Calculated properties

Sr3PbO4 in I-43m, #217 by r2SCAN → volume 17.5 Å³/atom
chromium orthoniobate in Pbcn, #60 by PBEsol+U, of the electrons alone, at long wavelengths → birefringence 0.108, refractive index 2.712
Ti5O9 in P-1, #2 by r²SCAN+U → density 4.25 g/cm³, energy above competing phases 2 meV/atom; vs expt.: density 4.31 g/cm³ (triclinic, X-ray density)
barium zinc germanate in P6_3, #173 by r²SCAN+rVV10 → density 5.19 g/cm³, energy above competing phases 18 meV/atom, cohesive energy 5.06 eV/atom
Co2PdTe4 in Fd-3m, #227 by r2SCAN → net magnetic moment 0.00 μB/atom
potassium cuprate(III) in Cmcm, #63, temperature: 300 by Boltzmann equation in PET-MAD, on a structure that the potential relaxed and DFT didn't → mean lattice thermal conductivity at 300 K by the Boltzmann equation in a learned potential 3.80 W/(m K), lattice thermal conductivity in its best direction at 300 K by the Boltzmann equation in a learned potential 9.05 W/(m K), lattice thermal conductivity in its worst direction at 300 K by the Boltzmann equation in a learned potential 1.03 W/(m K), ratio of the best direction's lattice thermal conductivity to the worst's at 300 K by the Boltzmann equation in a learned potential 8.80, mean lattice thermal conductivity with one isotope of each element at 300 K by the Boltzmann equation in a learned potential 3.85 W/(m K), mean width of the phonons, as a share of their frequency, at 300 K by the Boltzmann equation in a learned potential 4.81 %
silver orthoarsenate in Pmn2_1, #31 by HSE06 → net magnetic moment 0.00 μB/atom
Ra2Pd2Au in Cmmm, #65 by r2SCAN → volume 29.2 Å³/atom